DFT results

PBEsol on HSE06 geometries run on wurtzite AlN in P63mc, Os on Al's site, charge +2, spin 1/2, about Cs symmetry, nucleus: Al with 4 N at 1.87 to 1.95 Å, 3.25 Å from the atom with the most spin, mean of 2 alike finished: ²⁷Al quadrupolar coupling constant = 5.38 MHz, Voronoi atomic spin population ρ = 0.008 electrons
HSE06 run on alpha-aluminum oxide in No. 167, Os substitutional on Al (Os_Al), charge +1, spin 1, about C1 symmetry, nucleus: Al with 6 O at 1.85 to 1.97 Å, 3.3 Å from the atom with the most spin (remark: not fully relaxed) finished: ²⁷Al quadrupolar coupling constant = -1.40 MHz, quadrupolar asymmetry parameter η_Q = 0.74, Voronoi atomic spin population ρ = 0.006 electrons, s-orbital spin population in the atom's PAW sphere = 0.002 electrons, spin-up minus spin-down p occupation in the atom's PAW sphere = 0.003 electrons, atomic d spin population ρ_d (PAW sphere) = 0.002 electrons